First-principles data

SevenNet-0 (machine-learned potential) run on VRuO₄ (space group #65), +1% (001) biaxial strain (remark: doubtful: it relaxed to a cell whose proportions differ from the given one's by over 8%) finished: energy relative to the unstrained cell = 1.290 meV/atom, mean in-plane stress, positive in tension = 1.963 GPa